According to r2SCAN+rVV10, monoclinic HfZrO4(001) deposited on cubic NbN(100) (remark: this method missed its lab check) has a zero-frequency relative permittivity of the film in the normal direction of 19.9. At the r2SCAN+rVV10 level, Fm-3m CaF2(111) on I41/amd Mo2N(101) (remark: this method missed its lab check) shows a zero-frequency relative permittivity of the film in the normal direction of 6.96. According to r2SCAN+rVV10, rhombohedral Al2O3(0001) deposited on cubic Rh(111) (remark: this method missed its lab check) has a zero-frequency relative permittivity of the film in the normal direction of 11.3. According to r2SCAN+rVV10, orthorhombic YScO3(110) deposited on hexagonal MoN(11-20) (remark: this method missed its lab check) has a zero-frequency relative permittivity of the film in the normal direction of 24.1.